| formula | system | functional | boron–hydroxide bond length [Å] |
|---|---|---|---|
| [B(OH)<sub>3</sub>] in water | trigonal planar, singlet | B3LYP-D4/C-PCM with no outer waters | 1.371 |